Simulation summary

formula & space group & method & remark & heat of formation [eV atom⁻¹] \\
\hline
trigonal PdNi₆Co₃Sn₂ & P-3m1, #164 & SevenNet-l3i5 (machine-learned potential) & - & 0.02 \\
rhombohedral Au₂Pb₅ & R-3m, #166 & HSE06 & - & 0.00 \\
monoclinic Y₄Hf₃Ge₃O₁₈ & Cm, #8 & HSE06 & doubtful: it includes the strain energy of another functional's geometry & -3.00 \\
monoclinic Ag₅SbSe₄ & C2/m, #12 & PET-MAD-S 1.6 (machine-learned potential) & - & -0.09 \\
tetragonal ZrGaZn₂ & I4/mmm, #139 & PBEsol & - & -0.26 \\
cubic Mo₂CrMn & Fm-3m, #225 & SCAN+rVV10 & - & 0.22 \\
La2Y3LuO9 & P3m1 & SevenNet-0 (machine-learned potential) & - & -3.49 \\
tetragonal CeIrGa₃ & I4mm, #107 & r2SCAN & doubtful: it includes the strain energy of another functional's geometry & -0.70 \\
MgSiB4 & Cmmm & PBEsol & - & 0.12 \\
Sr4Ga3Ge & Pmm2 & r2SCAN & - & -0.56 \\
trigonal Ta₃Si₅C₈ & P3m1, #156 & r2SCAN & - & -0.07 \\
monoclinic AuBi₃O₆ & P2/m, #10 & PBEsol & - & -1.05 \\
NaAlTiSe4 & I-4 & r2SCAN & - & -1.14 \\
monoclinic Cd₂Si₂SbPAs₂ & C2, #5 & PET-OMAD-S (machine-learned potential) & - & -0.07 \\
triclinic C₁₆H₁₁IO & P1, #1 & mBEEF & doubtful: it includes the strain energy of another functional's geometry & -0.09 \\
YSe & F-43m & LDA & - & -1.40 \\